Simulation summary

titanium orthosilicate(001) slab in P2/c, 6.7 Å film
functional: PBEsol+U
remark: doubtful: it includes the strain energy of another functional's geometry
surface energy σ: 1.30 J/m²

scheelite-type silver perrhenate(001) slab, 8.7 Å film
functional: r2SCAN
surface energy σ: 0.28 J/m²

cuprite-type silver oxide(111) slab, 5.4 Å film
functional: vdW-DF-C09
remark: doubtful: it includes the strain energy of another functional's geometry
surface energy σ: 0.81 J/m²

hcp nickel(10-10) slab, 17.2 Å film
functional: PET-OMat-S (machine-learned potential)
surface energy σ: 2.06 J/m²
measured: Ni (Fm-3m): mean surface energy 2.28 J/m² (solid-vapor surface)

L10 PdNi in P4/mmm, (110) surface, 7.5 Å film
functional: PBEsol
surface energy σ: 2.10 J/m²

PdSeS(100) slab in Pca2_1, 11.4 Å film
functional: PBE
remark: doubtful: it includes the strain energy of another functional's geometry
surface energy σ: 0.62 J/m²

ZnPtZr4(100) slab in C2/m, 16.3 Å film
functional: PET-OMAD-S (machine-learned potential)
surface energy σ: 2.04 J/m²

Ti2N in I41/amd, (001) surface, 4.4 Å film
functional: PET-OMat-S (machine-learned potential)
surface energy σ: 1.71 J/m²

In3P2As(11-20) slab in P3m1, 6.4 Å film
functional: PET-MAD-S 1.6 (machine-learned potential)
surface energy σ: 0.71 J/m²

SnTiS4(110) slab in Imma, 5.0 Å film
functional: PBEsol
surface energy σ: 0.36 J/m²

PtBaSi3(100) slab in I4mm, 8.8 Å film
functional: r2SCAN
remark: doubtful: it includes the strain energy of another functional's geometry
surface energy σ: 0.84 J/m²

Cu2Al3 in P-3m1, (0001) surface, 15.0 Å film
functional: PBEsol
surface energy σ: 1.34 J/m²